DFT-PBEsol run on Cd3SnTe4 (Pm-3m, cubic) finished: volume = 27.6 Å3/atom
DFT-HSE06 run on BaGa2GeO6 (R3, rhombohedral), R3 chemical order, 33% hetero-pairs finished: volume = 14.3 Å3/atom